{"compound": "NiCu2Zn", "space_group": "P4/mmm", "method": "r²SCAN+rVV10", "density of states within about 0.2 eV of the Fermi level [states/eV per atom]": 0.261, "mean Fermi velocity [10⁵ m/s]": 6.977}
{"compound": "Zn3ScS4", "space_group": "Cmmm", "system": "fixed Mg3ScS4 cell", "method": "N12", "density of states within about 0.2 eV of the Fermi level [states/eV per atom]": 0.386}